Computed values

At the r2SCAN level, the point defect Pb$_\text{Ga}$ in GaAl$_2$Sb$_3$ (P2, no. 3) (1 in 4) shows a substitution energy of 1.18 eV.
At the OFR2 level, the point defect Ga$_\text{Si}$ in FeAl$_6$Si$_2$ (P-62m, no. 189) (1 in 6) (remark: doubtful: it includes the strain energy of another functional's geometry) shows a substitution energy of 0.00 eV.
At the HSE06 level, Ge replacing Si (Ge(Si)) in BeAg2SiS4 (I-4) (substitution level 1/5) (remark: doubtful: it includes the strain energy of another functional's geometry) shows a substitution energy of 1.00 eV.
At the HSE06 level, the point defect Hf$_\text{Cu}$ in rhombohedral perovskite LaCuO$_3$ (1 in 8) (remark: doubtful: the cells may differ in a second way, such as a distortion that only some of them made, so their differences needn't come from the stated change) shows a substitution energy of -11.03 eV.
According to HSE06, the point defect Mg$_\text{Ti}$ (site 1 of 3) in NbTi$_5$C$_6$ (P-3m1, no. 164) (1 in 20) (remark: doubtful: it includes the strain energy of another functional's geometry) has a substitution energy of 4.89 eV.
According to r2SCAN, the point defect S$_\text{P}$ in Zr$_5$Pb$_3$P (P6$_3$/mcm, no. 193) (1 in 4) has a substitution energy of -0.48 eV.
According to PBEsol, the point defect C$_\text{N}$ in Al$_2$NP (Pmc2$_1$, no. 26) (1 in 16) (remark: doubtful: the cell isn't fully relaxed) has a substitution energy of 2.92 eV.
At the optPBE-vdW level, the point defect Ga$_\text{Al}$ (12-fold site) in Y$_2$PdCuAl$_4$ (Amm2, no. 38) (1 in 16) (remark: doubtful: it includes the strain energy of another functional's geometry) shows a substitution energy of -0.03 eV.
According to SevenNet-l3i5 (machine-learned potential), the point defect Li$_\text{Pd}$ (next to 3 La and 6 Zn) in La$_3$Pd$_4$Zn$_4$ (C2/m, no. 12) (1 in 12) has a substitution energy of 1.16 eV.
At the MACE-MPA-0 (machine-learned potential) level, the point defect Si$_\text{As}$ (next to 1 As) in InAlAs$_2$ (Amm2, no. 38) (1 in 18) shows a substitution energy of 0.38 eV.
According to HSE06, Sr substituting for Mg in NiAs-type MgTe (P63/mmc) (1 in 24) (remark: doubtful: it includes the strain energy of another functional's geometry) has a substitution energy of -1.21 eV.
At the LDA level, the point defect Bi$_\text{P}$ in YCo$_2$P$_2$ (P-3m1, no. 164) (1 in 12) (remark: doubtful: it includes the strain energy of another functional's geometry) shows a substitution energy of 3.36 eV.